[MACE-MPA-0 (machine-learned potential)] Hf3TiNi2Si4 in #38: polycrystalline transverse sound velocity = 3.073 km/s, Debye temperature derived from elastic moduli = 411.6 K